Relaxed structures from a DFT study of Pt(CH2CHCH2)2 adsorbed on Si-terminated PtSi(011) (axes b < a < c) precovered with 15.8 Si per nm²

They can include metastable forms and reference structures, such as a clean host or a free molecule. Learned potentials proposed many of the starting structures, and made any amorphous part.

A slab (C6H10Pt49Si73), relaxed in rev-vdW-DF2 with the first 48 atoms held:
138
Lattice="13.2958 0 0 -5.9615 11.8844 0 0 0 27.5" pbc="T T F"
Si 6.135 1.099 6
Si 12.101 1.52 6
Si 1.321 4.07 6
Si 7.286 4.491 6
Si -3.494 7.041 6
Si 2.472 7.462 6
Si 4.988 10.012 6
Si -2.342 10.433 6
Pt 3.877 0.831 6.859
Pt 8.06 2.352 6.859
Pt -0.938 3.802 6.859
Pt 3.245 5.323 6.859
Pt 7.544 6.773 6.859
Pt -1.569 8.294 6.859
Pt 2.729 9.744 6.859
Pt 6.912 11.265 6.859
Pt 10.164 0.376 7.21
Pt 1.167 1.826 7.21
Pt 5.35 3.347 7.21
Pt 9.648 4.797 7.21
Pt 0.535 6.318 7.21
Pt 4.834 7.768 7.21
Pt -4.279 9.289 7.21
Pt 0.019 10.739 7.21
Si 7.906 0.108 8.069
Si 10.422 2.658 8.069
Si 3.091 3.079 8.069
Si 5.607 5.629 8.069
Si -1.723 6.051 8.069
Si 0.793 8.601 8.069
Si 6.758 9.022 8.069
Si -4.021 11.572 8.069
Si 4.608 0.151 9.099
Si 7.124 2.701 9.099
Si -0.206 3.122 9.099
Si 2.31 5.672 9.099
Si 8.275 6.093 9.099
Si -2.505 8.643 9.099
Si 3.461 9.065 9.099
Si 5.977 11.615 9.099
Pt 0.567 0.984 9.958
Pt 4.866 2.433 9.958
Pt 9.049 3.955 9.958
Pt 0.051 5.405 9.958
Pt 4.234 6.926 9.958
Pt 8.533 8.376 9.958
Pt -0.58 9.897 9.958
Pt 3.719 11.347 9.958
Pt 6.942 0.411 10.278
Pt 11.141 1.944 10.294
Pt 2.131 3.409 10.259
Pt 6.367 4.927 10.326
Pt -2.711 6.375 10.252
Pt 1.556 7.883 10.284
Pt -3.328 10.868 10.305
Pt 5.82 9.381 10.368
Si -0.716 7.613 10.973
Si 2.925 1.277 11.116
Si 8.874 1.688 11.082
Si -1.926 4.249 11.103
Si 4.108 4.635 11.093
Si 1.766 10.186 11.129
Si 6.502 7.227 11.197
Si 7.724 10.633 11.247
Si -0.39 1.255 12.218
Si 0.777 4.655 12.175
Si 9.131 7.609 12.191
Si -1.574 10.251 12.181
Si 4.405 10.584 12.247
Si 5.616 1.839 12.347
Si 7.913 4.293 12.279
Si 3.367 7.185 12.297
Pt 1.606 2.533 12.972
Pt 10.011 5.495 13.011
Pt 1.013 6.913 13.018
Pt -1.788 7.898 13.018
Pt 10.58 0.958 13.072
Pt -3.893 9.847 13.057
Pt 7.935 2.052 13.229
Pt 5.192 8.527 13.216
Pt 0.381 11.48 13.161
Pt 3.582 0.465 13.288
Pt -1.113 3.436 13.252
Pt 3.161 4.931 13.271
Pt 2.446 9.42 13.338
Pt 7.214 6.404 13.408
Pt 6.776 11.025 13.599
Si 0.1 9.111 13.975
Si 4.132 2.862 14.123
Si 9.904 3.285 14.109
Si -0.961 5.78 14.071
Si 7.539 8.748 14.225
Si 2.639 11.748 14.284
Si 1.335 0.507 14.35
Si 5.152 5.622 14.384
Pt 6.527 3.645 14.999
Si 1.027 2.906 15.393
Si 11.144 0.363 15.512
Si 10.165 5.737 15.524
Si 1.172 6.567 15.517
Si -3.306 9.452 15.471
Si -0.331 11.816 15.463
Si -1.27 2.541 15.644
Si 4.475 8.483 15.632
Si -2.676 11.655 15.735
Si 2.714 4.822 15.792
Si 7.98 6.645 15.784
Si 2.129 8.766 15.785
Si -1.18 8.534 15.98
Si 6.178 10.119 15.998
Si 8.356 2.303 16.06
Si 3.512 2.651 16.525
Si 8.989 0.016 16.613
Si 5.794 2.005 16.564
Si 10.197 3.651 16.588
Si -0.972 6.243 16.597
Si 4.509 6.322 16.617
Si 8.091 8.826 16.741
Si 0.435 10.024 16.84
Si 6.534 5.15 16.856
Si 1.717 1.103 16.951
Pt 7.476 1.464 18.151
H 8.374 5.132 18.431
C 7.335 4.794 18.58
C 0.583 10.244 18.73
H 5.115 0.034 18.957
H 1.619 10.022 19.034
H 9.481 3.221 19.235
H 6.85 5.546 19.229
H -0.078 9.484 19.187
C 0.179 11.606 19.183
C 7.346 3.486 19.307
C 8.541 2.83 19.634
H 6.449 3.281 19.901
C 6.864 0.439 20.119
H 8.627 2.22 20.532
H 1.8 11.881 20.556
H 6.394 1.246 20.684

A slab (C6H10Pt49Si73), relaxed in rev-vdW-DF2 with the first 48 atoms held:
138
Lattice="13.2958 0 0 -5.9615 11.8844 0 0 0 27.5" pbc="T T F"
Si 6.135 1.099 6
Si 12.101 1.52 6
Si 1.321 4.07 6
Si 7.286 4.491 6
Si -3.494 7.041 6
Si 2.472 7.462 6
Si 4.988 10.012 6
Si -2.342 10.433 6
Pt 3.877 0.831 6.859
Pt 8.06 2.352 6.859
Pt -0.938 3.802 6.859
Pt 3.245 5.323 6.859
Pt 7.544 6.773 6.859
Pt -1.569 8.294 6.859
Pt 2.729 9.744 6.859
Pt 6.912 11.265 6.859
Pt 10.164 0.376 7.21
Pt 1.167 1.826 7.21
Pt 5.35 3.347 7.21
Pt 9.648 4.797 7.21
Pt 0.535 6.318 7.21
Pt 4.834 7.768 7.21
Pt -4.279 9.289 7.21
Pt 0.019 10.739 7.21
Si 7.906 0.108 8.069
Si 10.422 2.658 8.069
Si 3.091 3.079 8.069
Si 5.607 5.629 8.069
Si -1.723 6.051 8.069
Si 0.793 8.601 8.069
Si 6.758 9.022 8.069
Si -4.021 11.572 8.069
Si 4.608 0.151 9.099
Si 7.124 2.701 9.099
Si -0.206 3.122 9.099
Si 2.31 5.672 9.099
Si 8.275 6.093 9.099
Si -2.505 8.643 9.099
Si 3.461 9.065 9.099
Si 5.977 11.615 9.099
Pt 0.567 0.984 9.958
Pt 4.866 2.433 9.958
Pt 9.049 3.955 9.958
Pt 0.051 5.405 9.958
Pt 4.234 6.926 9.958
Pt 8.533 8.376 9.958
Pt -0.58 9.897 9.958
Pt 3.719 11.347 9.958
Pt 6.951 0.457 10.262
Pt 11.152 1.968 10.29
Pt 2.109 3.388 10.277
Pt 6.353 4.929 10.312
Pt -2.691 6.375 10.297
Pt 1.503 7.896 10.309
Pt -3.301 10.862 10.299
Pt 5.817 9.341 10.352
Si 4.072 4.645 11.04
Si 2.899 1.275 11.133
Si 8.894 1.695 11.129
Si -1.921 4.257 11.139
Si -0.758 7.641 11.132
Si 1.76 10.204 11.094
Si 6.591 7.21 11.157
Si 7.745 10.612 11.193
Si -0.39 1.288 12.191
Si 0.739 4.686 12.212
Si 3.314 7.187 12.213
Si 9.258 7.62 12.241
Si -1.565 10.239 12.198
Si 4.472 10.561 12.199
Si 5.601 1.817 12.258
Si 8.076 4.28 12.269
Pt 10.593 0.942 13.011
Pt 0.423 11.529 12.994
Pt 1.541 2.572 13.057
Pt 1.006 6.919 13.118
Pt -3.877 9.869 13.069
Pt 3.149 4.947 13.246
Pt 10.09 5.522 13.153
Pt 5.245 8.46 13.238
Pt 2.534 9.345 13.229
Pt 3.577 0.486 13.319
Pt -1.177 3.431 13.322
Pt 8.054 2.043 13.389
Pt 7.337 6.412 13.368
Pt -1.649 8.034 13.36
Pt 6.745 11.027 13.456
Pt 5.965 3.801 13.733
Si 0.302 9.276 14.113
Si 2.689 11.632 14.061
Si 3.775 2.782 14.197
Si -0.945 5.777 14.2
Si 4.999 6.128 14.204
Si 7.495 8.8 14.202
Si 9.911 3.27 14.281
Si 1.243 0.474 14.373
Si 5.407 0.182 15.193
Si 11.393 0.011 15.44
Si 0.904 2.794 15.549
Si 1.091 6.522 15.629
Si 4.47 8.441 15.574
Si -3.494 9.518 15.557
Si 11.89 2.327 15.717
Si 10.184 5.51 15.739
Si 2.701 4.849 15.769
Si 8.08 6.567 15.8
Si -2.854 11.719 15.825
Si 5.978 2.498 15.88
Si 2.127 8.678 15.885
Si 8.28 1.99 16.012
Si 6.392 4.976 16.015
Si -1.566 8.324 15.966
Si 3.095 11.663 16.34
Si -0.007 10.076 16.353
Si 3.667 2.819 16.619
Si 4.506 6.282 16.603
Si 7.857 8.759 16.604
Si 10.047 3.396 16.821
Si -1.016 6.173 16.819
Si 5.81 10.006 16.813
Si 1.939 1.336 17.239
Pt 1.873 10.14 17.793
H 3.879 8.05 18.491
H 6.085 0.307 18.582
C 5.386 10.414 18.65
H 5.541 11.503 18.732
H -0.696 9.625 18.885
C 3.459 8.823 19.142
C 6.918 0.005 19.22
H 6.196 9.953 19.247
C 0.289 9.497 19.335
C 4.086 10.031 19.278
H 7.573 0.801 19.573
H 0.441 8.53 19.818
C 0.989 10.636 19.834
H 2.722 8.483 19.867
H 3.729 10.717 20.053
H 1.724 10.477 20.627

A slab (C6H10Pt49Si73), relaxed in rev-vdW-DF2 with the first 48 atoms held:
138
Lattice="13.2958 0 0 -5.9615 11.8844 0 0 0 27.5" pbc="T T F"
Si 6.135 1.099 6
Si 12.101 1.52 6
Si 1.321 4.07 6
Si 7.286 4.491 6
Si -3.494 7.041 6
Si 2.472 7.462 6
Si 4.988 10.012 6
Si -2.342 10.433 6
Pt 3.877 0.831 6.859
Pt 8.06 2.352 6.859
Pt -0.938 3.802 6.859
Pt 3.245 5.323 6.859
Pt 7.544 6.773 6.859
Pt -1.569 8.294 6.859
Pt 2.729 9.744 6.859
Pt 6.912 11.265 6.859
Pt 10.164 0.376 7.21
Pt 1.167 1.826 7.21
Pt 5.35 3.347 7.21
Pt 9.648 4.797 7.21
Pt 0.535 6.318 7.21
Pt 4.834 7.768 7.21
Pt -4.279 9.289 7.21
Pt 0.019 10.739 7.21
Si 7.906 0.108 8.069
Si 10.422 2.658 8.069
Si 3.091 3.079 8.069
Si 5.607 5.629 8.069
Si -1.723 6.051 8.069
Si 0.793 8.601 8.069
Si 6.758 9.022 8.069
Si -4.021 11.572 8.069
Si 4.608 0.151 9.099
Si 7.124 2.701 9.099
Si -0.206 3.122 9.099
Si 2.31 5.672 9.099
Si 8.275 6.093 9.099
Si -2.505 8.643 9.099
Si 3.461 9.065 9.099
Si 5.977 11.615 9.099
Pt 0.567 0.984 9.958
Pt 4.866 2.433 9.958
Pt 9.049 3.955 9.958
Pt 0.051 5.405 9.958
Pt 4.234 6.926 9.958
Pt 8.533 8.376 9.958
Pt -0.58 9.897 9.958
Pt 3.719 11.347 9.958
Pt 6.949 0.432 10.26
Pt 11.177 1.971 10.329
Pt 2.111 3.396 10.27
Pt 6.333 4.924 10.332
Pt -2.688 6.353 10.305
Pt 1.51 7.917 10.34
Pt 5.801 9.35 10.271
Pt -3.288 10.87 10.325
Si 8.909 1.681 11.022
Si 4.062 4.654 11.074
Si 6.605 7.208 11.146
Si -0.754 7.635 11.113
Si 7.742 10.605 11.062
Si 2.899 1.29 11.185
Si -1.917 4.258 11.226
Si 1.765 10.202 11.201
Si -0.428 1.321 12.207
Si 5.503 1.797 12.235
Si 3.208 7.253 12.172
Si 9.3 7.615 12.234
Si -1.567 10.243 12.19
Si 4.354 10.629 12.23
Si 8.069 4.305 12.251
Si 0.704 4.733 12.261
Pt 5.218 8.409 12.949
Pt 1.51 2.611 13.046
Pt 0.358 11.488 12.999
Pt 10.599 1.02 13.089
Pt 7.874 1.992 13.101
Pt -3.809 9.931 13.147
Pt 0.99 6.986 13.178
Pt 6.686 10.885 13.212
Pt 3.097 5.021 13.258
Pt 10.01 5.482 13.289
Pt -1.698 8.005 13.305
Pt 3.592 0.561 13.45
Pt 5.852 3.904 13.446
Pt 7.35 6.464 13.402
Pt -1.216 3.542 13.497
Pt 2.551 9.443 13.501
Si 1.265 0.213 14.136
Si 4.945 6.277 14.139
Si 3.724 2.873 14.245
Si 9.768 3.14 14.242
Si 7.57 8.803 14.164
Si 0.186 9.35 14.204
Si -0.99 5.848 14.306
Si 2.615 11.799 14.265
Si 5.603 0.265 15.297
Si 0.77 2.142 15.34
Si 4.252 8.701 15.327
Si 10.894 0.478 15.547
Si 6.229 2.726 15.627
Si 6.002 10.248 15.64
Si 1.05 6.602 15.711
Si -3.581 9.775 15.678
Si 2.972 5.233 15.79
Si 6.498 5.292 15.818
Si 10.132 5.777 15.796
Si 11.895 2.54 15.923
Si 8.105 6.987 15.87
Si -1.603 8.515 15.853
Si 3.301 0.001 15.969
Si 1.947 8.835 16.034
Si 8.514 2.408 16.231
Si 8.814 0.072 16.634
Si 4.062 3.273 16.575
Si 4.656 6.704 16.575
Si 0.024 10.157 16.621
Si -1.065 6.431 16.878
Si 7.753 9.125 16.867
Si 2.339 1.857 17.06
Si 9.696 4.076 17.394
H 12.923 0.53 17.631
Pt 11.666 3.055 18.179
C 12.644 1.002 18.58
C 1.679 2.06 18.853
H 11.787 0.554 19.09
H 1.922 3.111 19.093
C 9.222 4.818 19.107
H 8.912 5.871 19.085
C 0.265 1.764 19.264
H 2.351 1.465 19.503
H 8.447 4.211 19.596
C 10.581 4.62 19.711
H -2.036 5.477 19.669
H 0.048 2.006 20.308
C 11.007 3.481 20.372
H 10.298 2.685 20.618
H -1.369 3.516 20.955

A slab (C6H10Pt49Si73), relaxed in rev-vdW-DF2 with the first 48 atoms held:
138
Lattice="13.2958 0 0 -5.9615 11.8844 0 0 0 27.5" pbc="T T F"
Si 6.135 1.099 6
Si 12.101 1.52 6
Si 1.321 4.07 6
Si 7.286 4.491 6
Si -3.494 7.041 6
Si 2.472 7.462 6
Si 4.988 10.012 6
Si -2.342 10.433 6
Pt 3.877 0.831 6.859
Pt 8.06 2.352 6.859
Pt -0.938 3.802 6.859
Pt 3.245 5.323 6.859
Pt 7.544 6.773 6.859
Pt -1.569 8.294 6.859
Pt 2.729 9.744 6.859
Pt 6.912 11.265 6.859
Pt 10.164 0.376 7.21
Pt 1.167 1.826 7.21
Pt 5.35 3.347 7.21
Pt 9.648 4.797 7.21
Pt 0.535 6.318 7.21
Pt 4.834 7.768 7.21
Pt -4.279 9.289 7.21
Pt 0.019 10.739 7.21
Si 7.906 0.108 8.069
Si 10.422 2.658 8.069
Si 3.091 3.079 8.069
Si 5.607 5.629 8.069
Si -1.723 6.051 8.069
Si 0.793 8.601 8.069
Si 6.758 9.022 8.069
Si -4.021 11.572 8.069
Si 4.608 0.151 9.099
Si 7.124 2.701 9.099
Si -0.206 3.122 9.099
Si 2.31 5.672 9.099
Si 8.275 6.093 9.099
Si -2.505 8.643 9.099
Si 3.461 9.065 9.099
Si 5.977 11.615 9.099
Pt 0.567 0.984 9.958
Pt 4.866 2.433 9.958
Pt 9.049 3.955 9.958
Pt 0.051 5.405 9.958
Pt 4.234 6.926 9.958
Pt 8.533 8.376 9.958
Pt -0.58 9.897 9.958
Pt 3.719 11.347 9.958
Pt 6.948 0.434 10.317
Pt 11.152 1.948 10.266
Pt 2.114 3.395 10.28
Pt 6.351 4.926 10.298
Pt -2.695 6.373 10.29
Pt 1.526 7.886 10.295
Pt -3.317 10.86 10.294
Pt 5.828 9.375 10.386
Si -0.737 7.63 11.049
Si 2.914 1.274 11.089
Si 8.892 1.695 11.116
Si -1.92 4.24 11.085
Si 4.082 4.643 11.064
Si 1.759 10.192 11.122
Si 6.567 7.217 11.15
Si 7.74 10.633 11.265
Si -0.34 1.234 12.225
Si 0.776 4.668 12.198
Si 3.298 7.22 12.227
Si 9.21 7.638 12.197
Si -1.52 10.237 12.214
Si 4.433 10.563 12.218
Si 5.631 1.786 12.287
Si 8.019 4.317 12.261
Pt 10.634 0.942 12.969
Pt -3.848 9.895 13.049
Pt 1.581 2.567 13.073
Pt 10.031 5.527 13.115
Pt 0.984 6.96 13.057
Pt -1.172 3.391 13.24
Pt -1.746 7.949 13.168
Pt 5.193 8.484 13.219
Pt 0.412 11.498 13.192
Pt 3.615 0.5 13.252
Pt 8.023 2.061 13.34
Pt 3.161 4.953 13.263
Pt 2.451 9.404 13.311
Pt 7.286 6.48 13.381
Pt 5.969 3.862 13.748
Pt 6.793 10.996 13.677
Si -0.93 5.705 13.996
Si 2.744 11.701 14.109
Si 3.832 2.768 14.203
Si 9.914 3.306 14.204
Si 0.151 9.19 14.174
Si 4.965 6.17 14.254
Si 7.62 8.765 14.252
Si 1.394 0.468 14.383
Si 11.359 0.311 15.415
Si 5.775 0.087 15.512
Si 1.248 6.685 15.485
Si -3.191 9.483 15.466
Si 1.101 2.835 15.578
Si 10.114 5.635 15.633
Si 4.507 8.506 15.644
Si -1.258 2.563 15.662
Si 2.686 4.854 15.795
Si 8.025 6.636 15.822
Si -2.549 11.717 15.754
Si 6.084 2.512 15.858
Si 2.177 8.858 15.866
Si 8.412 2.102 15.983
Si 6.35 5.017 16.075
Si 6.262 10.062 16.12
Si -1.093 8.71 16.212
Si -1.028 6.355 16.352
Si 3.237 11.805 16.386
Si 3.745 2.805 16.621
Si 10.138 3.543 16.747
Si 4.48 6.341 16.672
Si 8.213 8.8 16.748
Si 1.117 10.627 17.126
Si 2.034 1.206 17.156
H -0.133 4.877 18.196
C -0.596 5.879 18.158
H 1.37 6.863 18.3
H -1.457 11.618 18.296
Pt -0.325 9.021 18.428
H -1.53 5.843 18.742
C 0.346 6.937 18.691
H 7.144 0.616 18.829
C 1.201 11.4 18.933
C -1.266 10.956 19.144
H 2.156 11.118 19.398
H -2.141 10.702 19.746
C 0.019 10.852 19.678
C 0.194 7.565 19.957
H 1.08 7.902 20.501
H -0.674 7.328 20.579
H 0.156 10.522 20.711

A slab (C6H10Pt49Si73), relaxed in rev-vdW-DF2 with the first 48 atoms held:
138
Lattice="13.2958 0 0 -5.9615 11.8844 0 0 0 27.5" pbc="T T F"
Si 6.135 1.099 6
Si 12.101 1.52 6
Si 1.321 4.07 6
Si 7.286 4.491 6
Si -3.494 7.041 6
Si 2.472 7.462 6
Si 4.988 10.012 6
Si -2.342 10.433 6
Pt 3.877 0.831 6.859
Pt 8.06 2.352 6.859
Pt -0.938 3.802 6.859
Pt 3.245 5.323 6.859
Pt 7.544 6.773 6.859
Pt -1.569 8.294 6.859
Pt 2.729 9.744 6.859
Pt 6.912 11.265 6.859
Pt 10.164 0.376 7.21
Pt 1.167 1.826 7.21
Pt 5.35 3.347 7.21
Pt 9.648 4.797 7.21
Pt 0.535 6.318 7.21
Pt 4.834 7.768 7.21
Pt -4.279 9.289 7.21
Pt 0.019 10.739 7.21
Si 7.906 0.108 8.069
Si 10.422 2.658 8.069
Si 3.091 3.079 8.069
Si 5.607 5.629 8.069
Si -1.723 6.051 8.069
Si 0.793 8.601 8.069
Si 6.758 9.022 8.069
Si -4.021 11.572 8.069
Si 4.608 0.151 9.099
Si 7.124 2.701 9.099
Si -0.206 3.122 9.099
Si 2.31 5.672 9.099
Si 8.275 6.093 9.099
Si -2.505 8.643 9.099
Si 3.461 9.065 9.099
Si 5.977 11.615 9.099
Pt 0.567 0.984 9.958
Pt 4.866 2.433 9.958
Pt 9.049 3.955 9.958
Pt 0.051 5.405 9.958
Pt 4.234 6.926 9.958
Pt 8.533 8.376 9.958
Pt -0.58 9.897 9.958
Pt 3.719 11.347 9.958
Pt 2.131 3.437 10.216
Pt 6.956 0.446 10.306
Pt 11.155 1.968 10.284
Pt 6.345 4.911 10.308
Pt -2.682 6.364 10.299
Pt 1.508 7.894 10.301
Pt -3.317 10.873 10.321
Pt 5.821 9.361 10.374
Si 2.905 1.288 11.124
Si 8.883 1.715 11.143
Si 4.087 4.65 11.078
Si -0.752 7.639 11.127
Si 1.764 10.197 11.098
Si -1.888 4.251 11.175
Si 6.584 7.207 11.151
Si 7.728 10.625 11.225
Si -0.411 1.256 12.217
Si 5.562 1.716 12.178
Si 0.736 4.656 12.239
Si 3.28 7.185 12.235
Si 9.262 7.648 12.231
Si -1.573 10.256 12.198
Si 4.412 10.549 12.207
Si 8.11 4.303 12.26
Pt 10.582 0.955 12.945
Pt 1.577 2.472 12.862
Pt 10.088 5.522 13.146
Pt 0.953 6.944 13.054
Pt -3.889 9.95 13.117
Pt 0.406 11.534 13.102
Pt 5.828 3.909 13.16
Pt 5.184 8.437 13.213
Pt 3.07 4.911 13.265
Pt -1.729 8.041 13.304
Pt 2.467 9.386 13.264
Pt 3.615 0.511 13.374
Pt 7.986 2.075 13.42
Pt -1.106 3.424 13.412
Pt 7.317 6.449 13.396
Pt 6.712 10.946 13.557
Si 1.314 0.455 14.248
Si 3.789 2.774 14.203
Si -0.962 5.792 14.205
Si 5.028 6.103 14.168
Si 7.569 8.724 14.221
Si 0.2 9.31 14.151
Si 2.723 11.689 14.186
Si 9.936 3.268 14.252
Si 5.62 0.223 15.364
Si 11.226 0.3 15.353
Si 6.357 2.697 15.37
Si 0.964 6.651 15.629
Si 4.423 8.465 15.608
Si -3.431 9.605 15.566
Si -1.138 2.454 15.722
Si 2.673 5.126 15.713
Si 10.145 5.529 15.731
Si 7.902 6.314 15.818
Si 2.069 8.818 15.819
Si -1.45 8.473 15.921
Si 6.159 10.039 16.022
Si -2.632 11.8 15.957
Si 8.488 1.955 16.087
Si 1.018 1.648 16.284
Si 2.975 2.953 16.416
Si 4.571 6.257 16.519
Si 3.201 11.591 16.495
Si 8.004 8.617 16.681
Si 0.232 10.093 16.661
Si 10.237 3.405 16.79
Si 6.357 4.706 16.803
Si -1.106 6.321 16.828
H 5.798 1.639 17.713
Si 2.517 0.908 18.006
H 0.995 4.067 18.254
C 6.659 4.216 18.642
C 5.502 1.886 18.734
H 7.721 3.897 18.697
Pt 3.608 3.006 18.784
H 2.775 5.69 18.935
C 1.623 3.831 19.118
H 6.59 5.144 19.235
C 5.842 3.127 19.292
H 5.358 1.03 19.396
C 2.587 4.798 19.542
H 1.159 3.179 19.864
H 5.839 3.169 20.385
C 3.456 4.457 20.591
H 4.299 5.106 20.831
H 3.139 3.756 21.367

A slab (C6H10Pt49Si73), relaxed in rev-vdW-DF2 with the first 48 atoms held:
138
Lattice="13.2958 0 0 -5.9615 11.8844 0 0 0 27.5" pbc="T T F"
Si 6.135 1.099 6
Si 12.101 1.52 6
Si 1.321 4.07 6
Si 7.286 4.491 6
Si -3.494 7.041 6
Si 2.472 7.462 6
Si 4.988 10.012 6
Si -2.342 10.433 6
Pt 3.877 0.831 6.859
Pt 8.06 2.352 6.859
Pt -0.938 3.802 6.859
Pt 3.245 5.323 6.859
Pt 7.544 6.773 6.859
Pt -1.569 8.294 6.859
Pt 2.729 9.744 6.859
Pt 6.912 11.265 6.859
Pt 10.164 0.376 7.21
Pt 1.167 1.826 7.21
Pt 5.35 3.347 7.21
Pt 9.648 4.797 7.21
Pt 0.535 6.318 7.21
Pt 4.834 7.768 7.21
Pt -4.279 9.289 7.21
Pt 0.019 10.739 7.21
Si 7.906 0.108 8.069
Si 10.422 2.658 8.069
Si 3.091 3.079 8.069
Si 5.607 5.629 8.069
Si -1.723 6.051 8.069
Si 0.793 8.601 8.069
Si 6.758 9.022 8.069
Si -4.021 11.572 8.069
Si 4.608 0.151 9.099
Si 7.124 2.701 9.099
Si -0.206 3.122 9.099
Si 2.31 5.672 9.099
Si 8.275 6.093 9.099
Si -2.505 8.643 9.099
Si 3.461 9.065 9.099
Si 5.977 11.615 9.099
Pt 0.567 0.984 9.958
Pt 4.866 2.433 9.958
Pt 9.049 3.955 9.958
Pt 0.051 5.405 9.958
Pt 4.234 6.926 9.958
Pt 8.533 8.376 9.958
Pt -0.58 9.897 9.958
Pt 3.719 11.347 9.958
Pt 6.952 0.46 10.269
Pt 11.156 1.968 10.278
Pt 2.111 3.388 10.279
Pt 6.352 4.932 10.31
Pt -2.685 6.384 10.307
Pt 1.502 7.899 10.306
Pt -3.302 10.863 10.3
Pt 5.819 9.346 10.357
Si 2.903 1.277 11.121
Si 8.899 1.696 11.128
Si -1.921 4.257 11.133
Si 4.073 4.644 11.054
Si 1.757 10.206 11.082
Si 6.583 7.211 11.157
Si -0.761 7.65 11.164
Si 7.745 10.61 11.203
Si -0.375 1.27 12.198
Si 0.74 4.654 12.199
Si 3.315 7.172 12.219
Si 9.251 7.609 12.235
Si -1.566 10.234 12.193
Si 4.462 10.541 12.202
Si 5.607 1.814 12.268
Si 8.073 4.269 12.271
Pt 10.607 0.927 12.966
Pt 0.979 6.884 13.048
Pt 0.428 11.521 12.996
Pt 1.556 2.563 13.063
Pt 10.096 5.521 13.138
Pt -3.884 9.853 13.063
Pt 5.239 8.454 13.24
Pt 2.499 9.329 13.212
Pt 3.582 0.471 13.292
Pt -1.172 3.41 13.308
Pt 3.162 4.939 13.268
Pt 8.069 2.034 13.388
Pt 7.329 6.394 13.357
Pt -1.64 8.064 13.417
Pt 6.756 11.015 13.488
Pt 5.98 3.782 13.775
Si 2.714 11.624 14.066
Si 3.795 2.758 14.203
Si -0.953 5.764 14.177
Si 5.009 6.11 14.235
Si 7.491 8.776 14.194
Si 0.266 9.337 14.173
Si 9.926 3.258 14.276
Si 1.278 0.454 14.37
Si 5.5 0.093 15.237
Si 5.412 11.882 15.447
Si -3.426 9.443 15.545
Si 0.943 2.726 15.573
Si 1.089 6.422 15.557
Si 4.462 8.417 15.586
Si 11.912 2.31 15.7
Si 10.172 5.484 15.713
Si 2.097 8.588 15.731
Si 2.715 4.788 15.799
Si 8.061 6.528 15.796
Si -2.773 11.648 15.783
Si 6.014 2.45 15.898
Si 8.316 1.946 16.017
Si -1.492 8.285 16.039
Si 6.361 4.95 16.071
Si 3.103 11.614 16.353
Si 3.691 2.741 16.62
Si 7.885 8.732 16.575
Si 0.08 10.035 16.552
Si 4.476 6.272 16.655
Si 10.071 3.373 16.811
Si -1.007 6.078 16.788
Si 5.821 9.969 16.82
Si 1.981 1.22 17.222
Pt 2.087 9.885 17.752
H 0.872 7.504 18.28
C 5.336 10.23 18.677
C 1.16 8.347 18.936
H 5.425 11.316 18.851
C 4.033 9.717 19.175
H 6.147 9.739 19.243
H 3.987 8.638 19.353
H -0.253 10.777 19.46
H 1.967 7.933 19.572
C 3.023 10.529 19.692
H 3.179 11.611 19.718
C -0.01 8.692 19.801
C -0.603 9.878 19.974
H -0.419 7.837 20.359
H 2.296 10.133 20.402
H -1.459 9.987 20.642
